Task: estimate the rev-vdW-DF2 result for an ordered monolayer of the carboxylic acid C11H5F17O2 (R-COOH → RCOO* + ½ H2, R = 1H,1H,2H,2H-perfluorodecyl) on bare θ-TaN(0001), Ta termination (remark: not checked against measurements; the uncoated surface has a lower, rebuilt form; a small difference, which magnifies errors; at one density or more, a carboxylate has bent over, and binds through its carbon too).
Answer: incremental reaction energy per added molecule (2.69 → 3.36 nm⁻², negative if exothermic) -4.4 eV and incremental reaction energy per added molecule (3.36 → 3.84 nm⁻², negative if exothermic) -1.1 eV

Q: What does optB88-vdW on rev-vdW-DF2 geometries give for an ordered monolayer of the carboxylic acid C13H26O2 (R-COOH → RCOO* + H*, R = dodecyl, H* on a surface anion) on bare tetragonal SrTiO3(001), TiO2-ended (remark: not checked against measurements; a small difference, which magnifies errors)?
A: The incremental reaction energy per added molecule (3.30 → 4.95 nm⁻², negative if exothermic) is -2.3 eV.